r²SCAN predicts that P₂S₆Zn in C2/c has a calculated minimum direct band gap of 2.33 eV. HSE gives (BCl3)(BI2Cl) in Pm a calculated minimum direct band gap of 4.25 eV, a calculated electronic band gap Eg with SOC included of 3.83 eV and a calculated lowest direct bandgap including spin-orbit interaction of 4.08 eV. r²SCAN gives BrF₆Np₂ in C2/m a calculated minimum direct band gap of 0.18 eV and a calculated electronic band gap Eg with SOC included of 0.06 eV. HSE gives Sr4GaNbO8 in P21/c a calculated minimum direct band gap of 4.77 eV and a calculated electronic band gap Eg with SOC included of 4.75 eV.